First-principles data

With MACE-MPA-0 (machine-learned potential), we obtain for the neutral V_Pd defect (9-fold site) in YScPd (P31m, No. 157) (27-site supercell, all Δμ = 0 relative to the elemental phases) a defect formation energy of 2.96 eV.

With rVV10, we obtain for the neutral Zr_I defect (site 2 of 2) in ZrRuI6 (P31m, No. 157) (24-site supercell, all Δμ = 0 relative to the elemental phases) a defect formation energy of 2.80 eV.

Calculations on the neutral V_Cu defect (site 1 of 4) in Cu8In3Sn (Cm, No. 8) (36-site supercell, all Δμ = 0 relative to the elemental phases) with HSE06 (remark: doubtful: it includes the strain energy of another functional's geometry) yield a defect formation energy of 0.82 eV.

Calculations on the neutral Al_i defect in ordered In0.2Al0.8N (Imm2, No. 44) (50-site supercell, all Δμ = 0 relative to the elemental phases) with PET-OMat-S+D3(BJ) (machine-learned potential) yield a defect formation energy of 4.25 eV.

Calculations on a neutral Cd-on-Yb antisite in YbCu4Cd (F-43m) (24-atom cell, from the pure elements) with HSE06 (remark: doubtful: it includes the strain energy of another functional's geometry) yield a defect formation energy of 0.54 eV.

With BEEF-vdW, we obtain for the neutral Cu_Sb defect (site 1 of 2) in Pd12CuSb3 (P4/mmm, No. 123) (32-site supercell, all Δμ = 0 relative to the elemental phases) (remark: doubtful: it includes the strain energy of another functional's geometry) a defect formation energy of 0.99 eV.

With r²SCAN+D3(BJ)-ATM, we obtain for the neutral V_Zr defect in NaBiZr2O6 (C2/m, No. 12) (30-site supercell, all Δμ = 0 relative to the elemental phases) a defect formation energy of 10.77 eV.

With PBEsol, we obtain for the neutral V_Ag defect (next to 12 Ag) in Ag4Cu3 (R-3m, No. 166) (28-atom supercell, Cu-rich conditions) a defect formation energy of 0.86 eV.

Calculations on the neutral N_i defect in Mo12IrNiAl2 (Pmm2, No. 25) (32-site supercell, all Δμ = 0 relative to the elemental phases) with HSE06 (remark: doubtful: it includes the strain energy of another functional's geometry) yield a defect formation energy of 0.53 eV.

With r²SCAN, we obtain for the neutral Y_Rh defect in Y5Rh2Pt (Fmmm, No. 69) (32-site supercell, all Δμ = 0 relative to the elemental phases) a defect formation energy of 4.37 eV.

Calculations on the neutral Ba_i defect in Ba3MgTaNbO9 (P3m1, No. 156) (30-site supercell, all Δμ = 0 relative to the elemental phases) with BLYP (remark: doubtful: it includes the strain energy of another functional's geometry) yield a defect formation energy of 10.24 eV.

With PBEsol, we obtain for the neutral V_C defect in Y4CSn2 (I4/mmm, No. 139) (35-site supercell, all Δμ = 0 relative to the elemental phases) (remark: doubtful) a defect formation energy of 1.44 eV.

With HSE06, we obtain for a neutral Mg interstitial in MgZn3Se3Te (P3m1) (32-atom cell, from the pure elements) a defect formation energy of 1.14 eV.

Calculations on the neutral O_i defect in Y10Sn3As3 (P-62m, No. 189) (32-site supercell, all Δμ = 0 relative to the elemental phases) with r²SCAN yield a defect formation energy of -5.89 eV.

With LDA, we obtain for a neutral Hf vacancy (site 2 of 4) in Hf4NbCN4 (R3m) (30-atom cell, from the pure elements) (remark: doubtful: it includes the strain energy of another functional's geometry) a defect formation energy of 4.78 eV.

With HSE06, we obtain for the neutral V_O defect (3-fold site) in La4Zr3O12 (R-3, No. 148) (38-site supercell, all Δμ = 0 relative to the elemental phases) (remark: doubtful: it includes the strain energy of another functional's geometry) a defect formation energy of 6.38 eV.

Calculations on the neutral V_Ga defect in Sc5Ga2N7 (C2/m, No. 12) (42-site supercell, all Δμ = 0 relative to the elemental phases) with LDA (remark: doubtful: it includes the strain energy of another functional's geometry) yield a defect formation energy of 4.98 eV.

Calculations on the neutral V_Yb defect in YbCoIn5 (P4/mmm, No. 123) (28-site supercell, all Δμ = 0 relative to the elemental phases) with r²SCAN yield a defect formation energy of 2.36 eV.

Calculations on the neutral Pt_Al defect in PtPdAgAl (P4mm, No. 99) (32-site supercell, all Δμ = 0 relative to the elemental phases) with PBEsol yield a defect formation energy of 2.23 eV.

Calculations on the neutral V_S defect (site 1 of 3) in ordered SnS0.75Se0.5Te0.75 (P3m1, No. 156) (36-site supercell, all Δμ = 0 relative to the elemental phases) with PET-OMAD-S (machine-learned potential) (remark: doubtful: it includes the strain energy of another functional's geometry) yield a defect formation energy of 0.39 eV.

With HSE06, we obtain for the neutral V_Mg defect (site 1 of 3) in Mg3ZrIr4 (P4/mmm, No. 123) (32-site supercell, all Δμ = 0 relative to the elemental phases) (remark: doubtful: it includes the strain energy of another functional's geometry) a defect formation energy of 4.42 eV.

With r²SCAN, we obtain for the neutral Cl_i defect in KCdBiCl6 (P312, No. 149) (27-site supercell, all Δμ = 0 relative to the elemental phases) a defect formation energy of 0.80 eV.

With r²SCAN, we obtain for a neutral Al vacancy (site 2 of 6) in Al6N4PSb (Cm) (24-atom cell, from the pure elements) a defect formation energy of 1.58 eV.

With PBEsol, we obtain for a neutral In-on-Pt antisite in Y2Pt2In3 (C2/m) (28-atom cell, from the pure elements) a defect formation energy of 1.81 eV.

Calculations on the neutral V_Sn defect in SrAg6Sn2 (P4/mmm, No. 123) (36-site supercell, all Δμ = 0 relative to the elemental phases) with r²SCAN+SOC (remark: doubtful: it includes the strain energy of another functional's geometry) yield a defect formation energy of 1.31 eV.

With PET-OMat-S (machine-learned potential), we obtain for the neutral V_Ir defect in BaIr (R-3m, No. 166) (28-atom supercell, Ba-rich conditions) a defect formation energy of 0.58 eV.

Calculations on the neutral V_Cu defect in Zr3PtCu2Al3 (P31m, No. 157) (27-site supercell, all Δμ = 0 relative to the elemental phases) with r²SCAN yield a defect formation energy of 2.21 eV.

With r²SCAN+SOC, we obtain for the neutral V_P defect in BaAg6P2 (P4/mmm, No. 123) (36-site supercell, all Δμ = 0 relative to the elemental phases) (remark: doubtful: it includes the strain energy of another functional's geometry) a defect formation energy of 0.84 eV.

Calculations on a neutral Mn-on-Sb antisite in MnSb2O6 (P-31m) (27-atom cell, from the pure elements) with PBEsol yield a defect formation energy of -0.41 eV.

Calculations on the neutral V_P defect in SrLaPSe (R3m, No. 160) (28-site supercell, all Δμ = 0 relative to the elemental phases) with vdW-DF-cx (remark: doubtful: it includes the strain energy of another functional's geometry) yield a defect formation energy of 3.64 eV.

Calculations on the neutral Se_S defect in TaW3S2Se6 (P-6m2, No. 187) (48-site supercell, all Δμ = 0 relative to the elemental phases) with rVV10 yield a defect formation energy of 0.54 eV.

With rev-vdW-DF2, we obtain for the neutral V_S defect in PbCd2STe2 (P3m1, No. 156) (24-site supercell, all Δμ = 0 relative to the elemental phases) (remark: doubtful: it relaxed to a cell whose proportions differ from the given one's by over 8%) a defect formation energy of 1.79 eV.